compound & system & method & force on the SiH group directed back towards the surface at 66.26 fs [eV/Å] & force on the SiH group directed back towards the surface at 81.82 fs [eV/Å] & force on the SiH group directed back towards the surface at 100.91 fs [eV/Å] \\
\hline
Si(110), with one H on each top Si atom & recoil ejection of SiH from the surface, kick 25° from the outward normal at a random open azimuth to the group SiH as a whole, which has 3 Si-Si bonds to the surface and whose Si lies 1.22 Å below the highest atom, 1.25 nm² cell at 0 K, one trajectory after a recoil of 11.61 eV & r²SCAN molecular dynamics & 0.81 & 0.88 & 0.51 \\